Simulation summary

amorphous SrTiO3, reaction Sr-O + NH3 → Sr-NH2 + H-O of one molecule with one Sr-O bond, at one 2.61 Å bond picked for a low product, with the attacked Sr bonded to 8 O, and the leaving O to 1 Ti and 3 Sr at angles of 87°, 104° and 159° to the bond, before the molecule comes
functional: r2SCAN+rVV10
remark: a learned potential made the glass
Bader charge of the attacked Sr: 1.63 e
Bader charge of the leaving O: -1.25 e